First-principles data

wurtzite AlN with Ca on 8.33% of the cation sites and Ta on 4.17% of the cation sites, stress-free, one quasi-random Al42Ca4Ta2N48 cell by DFT (r2SCAN) (remark: not checked against measurements) -> lattice constant a 3.181 Å, lattice constant c 5.041 Å
SiCl2N(CH3)2(ads) → N(CH3)2(ads) + SiCl2(ads) on CoSi2(111) with Si termination by harmonic transition-state theory on r2SCAN+rVV10//rev-vdW-DF2 (remark: the same calculation in rev-vdW-DF2 missed its lab check on barriers) -> log10 of the forward rate constant in s⁻¹ (200 °C) 4.8, log10 of the forward rate constant in s⁻¹ (300 °C) 6.3, log10 of the forward rate constant in s⁻¹ (400 °C) 7.4, log10 of the backward rate constant in s⁻¹ (300 °C, per site at unit coverages) 8.2